DFT results

corundum-type Ti2O3 (R-3c)
functional: HSE06+D3
remark: in its own antiferromagnetic order
magnetic moment per atom: 0.00 μ_B/atom